{"compound": "Na adatom on Cu(110)", "method": "transition-state theory on r2SCAN+rVV10", "remark": "this method missed its lab check on barriers", "single-path hopping rate in the second most favourable direction at 25 °C [s⁻¹]": 460000, "single-path hopping rate in the second most favourable direction at 100 °C [s⁻¹]": 1e+07, "single-path hopping rate in the second most favourable direction at 250 °C [s⁻¹]": 3.7e+08, "single-path hopping rate in the second most favourable direction at 400 °C [s⁻¹]": 2.7e+09}